First-principles data

r²SCAN+rVV10 run on BPTeSe3 in P1, No. 1 finished: calculated density = 4.22 g/cm3, energy above the convex hull of competing phases = 174 meV atom⁻¹, energy of cohesion = 3.41 eV atom⁻¹
r²SCAN run on BaP3 in C2/m finished: calculated density = 3.58 g/cm3, energy above the convex hull of competing phases = 65 meV atom⁻¹, energy of cohesion = 3.82 eV atom⁻¹
r²SCAN+U run on VTiO3 in Pnma, No. 62 finished: calculated density = 4.85 g/cm3, energy above the convex hull of competing phases = 145 meV atom⁻¹, DOS at the Fermi level = 0.23 per eV per atom
r²SCAN run on MnSr2S3 in Pmn21, No. 31 finished: calculated density = 3.53 g/cm3, energy of cohesion = 4.61 eV atom⁻¹
r²SCAN run on AlScMgO4 in R3m, No. 160 finished: calculated density = 3.54 g/cm3, energy above the convex hull of competing phases = 54 meV atom⁻¹, energy of cohesion = 6.33 eV atom⁻¹
r²SCAN run on Cu8YSr3O16 in P-4, No. 81 finished: calculated density = 5.69 g/cm3, energy above the convex hull of competing phases = 8 meV atom⁻¹, energy of cohesion = 4.65 eV atom⁻¹, DOS at the Fermi level = 0.13 per eV per atom
r²SCAN run on Co2TiSi in Fm-3m finished: calculated density = 6.90 g/cm3, energy above the convex hull of competing phases = -98 meV atom⁻¹, energy of cohesion = 5.39 eV atom⁻¹, DOS at the Fermi level = 0.20 per eV per atom
r²SCAN run on Ni4Co2Sr3P6 in Immm, No. 71 finished: calculated density = 5.30 g/cm3, energy above the convex hull of competing phases = 10 meV atom⁻¹, energy of cohesion = 4.44 eV atom⁻¹, DOS at the Fermi level = 0.60 per eV per atom
r²SCAN+U run on Hf2NiSrO6 in P212121, No. 19 finished: calculated density = 7.77 g/cm3, energy above the convex hull of competing phases = 65 meV atom⁻¹
r²SCAN run on ZrCoPd2 in P3m1 finished: calculated density = 9.99 g/cm3, energy above the convex hull of competing phases = 95 meV atom⁻¹, energy of cohesion = 5.19 eV atom⁻¹, DOS at the Fermi level = 0.30 per eV per atom
r²SCAN+rVV10 run on IrS2 in Pnma, No. 62 finished: calculated density = 8.52 g/cm3, energy of cohesion = 5.11 eV atom⁻¹ [experimental value: density = 8.43 g/cm³ (298 K), cohesive energy = 4.77 eV per atom]
r²SCAN run on Mn11V3Nb4 in P4/mmm, No. 123 finished: calculated density = 6.98 g/cm3, energy of cohesion = 4.25 eV atom⁻¹, DOS at the Fermi level = 0.47 per eV per atom